First-principles data

- Ni5SZn in P4/mmm: r2SCAN meta-GGA number of electrons in occupied 3d states per Ni atom 8.9, occupied Ni 3d band center relative to the Fermi level -1.98 eV, number of electrons in occupied 3d states per Zn atom 10, occupied Zn 3d band center relative to the Fermi level -7.11 eV, number of electrons in occupied 3p states per S atom 4.6, occupied S 3p band center relative to the Fermi level -7.29 eV
- Ca2InGaO5 in Cmc21: r2SCAN meta-GGA number of electrons in occupied 5s states per In atom 0.6, In 5s-band center vs. VBM (occupied states) -4.55 eV, number of electrons in occupied 5p states per In atom 0.7, In 5p-band center vs. VBM (occupied states) -2.68 eV, number of electrons in occupied 4s states per Ga atom 0.5, Ga 4s-band center vs. VBM (occupied states) -5.36 eV
- C9H8Br2O3 in P21: r2SCAN+rVV10 number of electrons in occupied 4p states per Br atom 4.9, Br 4p-band center vs. VBM (occupied states) -2.64 eV
- Ca3Pd4Bi2 in C2/m: r2SCAN meta-GGA number of electrons in occupied 4d states per Pd atom 9.6, occupied Pd 4d band center relative to the Fermi level -2.81 eV, number of electrons in occupied 6s states per Bi atom 1.8, occupied Bi 6s band center relative to the Fermi level -11.33 eV, number of electrons in occupied 6p states per Bi atom 4.0, occupied Bi 6p band center relative to the Fermi level -2.95 eV
- CaLa15Y4 in P4/mmm: r2SCAN meta-GGA number of electrons in occupied 5d states per La atom 2.3, occupied La 5d band center relative to the Fermi level -0.96 eV, number of electrons in occupied 4f states per La atom 0.1, occupied La 4f band center relative to the Fermi level -0.67 eV, number of electrons in occupied 4d states per Y atom 1.8, occupied Y 4d band center relative to the Fermi level -0.88 eV
- Nb2Te4Ti in C2/m: r2SCAN meta-GGA number of electrons in occupied 5p states per Te atom 4.3, occupied Te 5p band center relative to the Fermi level -3.49 eV
- Ca2GaIr2Sn3 in Cm: r2SCAN meta-GGA number of electrons in occupied 5d states per Ir atom 8.3, occupied Ir 5d band center relative to the Fermi level -2.62 eV, number of electrons in occupied 4s states per Ga atom 1.3, occupied Ga 4s band center relative to the Fermi level -6.48 eV, number of electrons in occupied 4p states per Ga atom 2.4, occupied Ga 4p band center relative to the Fermi level -3.06 eV
- H6Ni2ScTi in Amm2: r2SCAN meta-GGA number of electrons in occupied 1s states per H atom 1.2, occupied H 1s band center relative to the Fermi level -6.55 eV
- Sc5Pt6Al in Immm: r2SCAN meta-GGA number of electrons in occupied 3d states per Sc atom 1.8, occupied Sc 3d band center relative to the Fermi level -3.16 eV, number of electrons in occupied 5d states per Pt atom 9.0, occupied Pt 5d band center relative to the Fermi level -3.85 eV, number of electrons in occupied 3p states per Al atom 2.4, occupied Al 3p band center relative to the Fermi level -4.12 eV
- Cl6H12N4PtSn in Cmce: r2SCAN+rVV10 number of electrons in occupied 2p states per N atom 4.2, N 2p-band center vs. VBM (occupied states) -6.46 eV, number of electrons in occupied 1s states per H atom 0.4, H 1s-band center vs. VBM (occupied states) -7.31 eV, number of electrons in occupied 3p states per Cl atom 5.5, Cl 3p-band center vs. VBM (occupied states) -2.29 eV
- Hg2ILiO6 in R-3: r2SCAN meta-GGA number of electrons in occupied 5d states per Hg atom 9.9, Hg 5d-band center vs. VBM (occupied states) -4.81 eV, number of electrons in occupied 5p states per I atom 1.4, I 5p-band center vs. VBM (occupied states) -6.34 eV, number of electrons in occupied 2p states per O atom 5.0, O 2p-band center vs. VBM (occupied states) -2.62 eV
- Ag4S8ScY3 in R-3m: r2SCAN+rVV10 number of electrons in occupied 4d states per Ag atom 9.9, Ag 4d-band center vs. VBM (occupied states) -2.92 eV, number of electrons in occupied 4d states per Y atom 1.8, number of electrons in occupied 3d states per Sc atom 1.5, number of electrons in occupied 3p states per S atom 4.9, S 3p-band center vs. VBM (occupied states) -2.74 eV